Simulation summary

Q: What does harmonic transition-state theory on optB88-vdW//rev-vdW-DF2 give for the reaction Ru(C6H6)(chd)* → Ru(C6H6)* + chd* on Ru(10-11) (chd: 1,3-cyclohexadiene) (remark: the same calculation in rev-vdW-DF2 missed its lab check on barriers; the path may rise further; only an estimate, as no saddle converged)?
A: The log10 k_fwd (s⁻¹) at 200 °C is 1.0, the log10 k_fwd (s⁻¹) at 300 °C is 3.1, the log10 k_fwd (s⁻¹) at 400 °C is 4.6 and the reactive sticking coefficient at 300 °C (log10) is 0.0.

Q: What does DFT (r2SCAN) give for V_SiH_2 near the interface of amorphous SiO2 on amorphous InGaZnO4 (1.8 Å into the amorphous SiO2 from interface 1) (remark: one site in one model; includes a wider rearrangement of the stack; an unsure charge correction; not checked against measurements)?
A: The E_bind(2 H) referenced to free atoms, positive for binding, q = -2 for both initial and final states is 9.33 eV and the passivation energy gain relative to 2 free H atoms (positive = bound), for the Fermi level at E_C in a-InGaZnO4 is 9.12 eV.

Task: estimate the r2SCAN+rVV10 result for the band of the antisymmetric C-H stretch of CH3 bonded to N (the lower in wavenumber of 2 such; 3 modes per cell) at the reacting site after the step Zn-O-H* + Hf(NMe2)4 → Zn-O-Hf(NMe2)3* + HNMe2 (earlier: ZnMe2 binds at O-H and loses Me as CH4, then H2O replaces the grafted group's Me with OH, releasing CH4) on (101)-oriented alpha-cristobalite SiO2 with 4.9 Q3 Si-OH surface sites per nm² (1.6 nm² cell) (remark: such values missed their lab check in r2SCAN+rVV10; the product may have lower forms).
Answer: harmonic vibrational frequency (intensity-weighted average) 2978 cm⁻¹, anharmonic frequency (Morse estimate) 2847 cm⁻¹ and ω_harm (D in place of H) 2206 cm⁻¹

Task: estimate the RPBE//rev-vdW-DF2 result for Al(CH3)3 adsorbed on Al/Ni-terminated NiAl(110) precovered with 7.5 CH3 per nm² (0.94 nm² cell) (remark: the same calculation in rev-vdW-DF2 missed its lab check on clean surfaces; the layer has a lower arrangement that the search missed; it binds differently on the clean surface).
Answer: adsorption energy relative to that on the clean surface (positive = destabilized) 0.11 eV

Task: estimate the optB88-vdW on rev-vdW-DF2 geometries result for an ordered monolayer of the alcohol C8H18O (R-OH → RO* + ½ H2, R = octyl) on bare Ni(111) (4.81 molecules per nm², 1 per cell) (remark: not checked against measurements).
Answer: reaction energy per molecule relative to the uncoated surface and gas-phase molecules (negative = favorable) -1.49 eV

Task: estimate the RPBE result for an isolated Zn atom adsorbed at the B-type ledge of Ir(111) (triangular microfacet geometry) (remark: the same calculation in r2SCAN+rVV10 missed its lab check on barriers).
Answer: activation energy for adatom hopping on the upper terrace 0.119 eV, ledge diffusion barrier, hopping at the foot of the step 0.218 eV, step-down diffusion barrier via the hopping mechanism, relative to the upper-edge site 0.143 eV and E_ES (hopping), descent saddle relative to terrace saddle -0.050 eV

Task: estimate the PBEsol ΔSCF on r2SCAN+rVV10 geometries result for a Si atom (in SiH3; bonded to 3 H, and to C of the surface) of reacted SiH4 (split into SiH3 (on C) and H (on C)) on bare diamond(100), with symmetric dimers (2×1) (coverage 0.99 per nm²) (remark: not checked against measurements; other products may be lower).
Answer: XPS chemical shift of Si 2p3/2 vs. Si bonded to 4 H in SiH4(g) -1.20 eV

Task: estimate the PBEsol on HSE06 geometries result for the F_O–F_O center in cubic Y2O3 (charge -1, spin 1/2, about C1 symmetry, nucleus: Y with 6 O at 2.25 to 2.37 Å, 3.67 Å from the atom with the most spin).
Answer: net spin within the atom's Voronoi cell 0.120 electrons

Q: What does PBE0-D3(BJ)/SMD//B3LYP-D4 with 12 explicit outer waters give for the aqueous equilibrium [WO2(C2HO4)(C2H2O4)(OH)(H2O)] ⇌ [WO2(C2HO4)(C2O4)(H2O)]⁻ + H2O + H⁺ (ligand, in any protonation state: oxalate) (remark: the same calculation in ωB97M-V/SMD missed its lab check; the method's mean absolute error on like measurements is 2.2 log units; a species may have a lower form)?
A: The ionisation constant pKa at 25 °C is -5.9.

Task: estimate the r2SCAN+rVV10 result for S on Sb's site in free-standing monolayer antimonene (buckled honeycomb).
Answer: preferred charge state when the Fermi level lies at the middle of the band gap 0.00 e

Q: What does rev-vdW-DF2 give for subsurface interstitial N under the Al-terminated Al3Ti(110) surface (the most weakly bound atom of an adsorbed layer of 10.0 N atoms/nm² (7 per cell), with the others left on the surface, most stable site 2.15 to 5 Å deep) (remark: this method missed its lab check on pure metals; the layer reconstructs the surface, and other reconstructions may be lower; a whole plane shifted sideways, so it may depend on the slab's size; reference state: metastable, as a structure with a displaced host atom lies over 1 eV lower)?
A: The E − E(N on surface) is -0.16 eV.

Task: estimate the r2SCAN on HSE06 geometries result for Bi_In in c-In2O3 (charge +1, spin 1/2, on the In site with 6 O at a mean 2.19 Å, about C2 symmetry, nucleus: O with 3 In at 2.16 to 2.25 Å and 1 Bi at 2.25 Å, 2.25 Å from the atom with the most spin, mean of 2 alike) (remark: in a test radical the isotropic part was over 25% off the all-electron value).
Answer: isotropic hyperfine parameter a for ¹⁷O -42.3 MHz and anisotropic ¹⁷O hyperfine coupling constant b (A∥ = a + 2b) -18.3 MHz